tetragonal ordered CdS$_{0.5}$Se$_{0.5}$ (P4/mmm) was studied in GGA-PBEsol, where its energy of formation equals -0.49 eV/atom.